Simulation summary

formula, symmetry, system, theory, remark, defect formation energy [eV]
ScZr4Ni5Sn5, R3m, "neutral Sn vacancy (VSn) (site 3 of 5), 45-atom cell, from the pure elements", HSE, doubtful: it includes the strain energy of another functional's geometry, 4.92